Simulation summary

| compound | space group | theory | ionization potential [eV] |
|---|---|---|---|
| (001)-oriented Ba2MnO4 surface | I4/mmm | r2SCAN | 2.97 |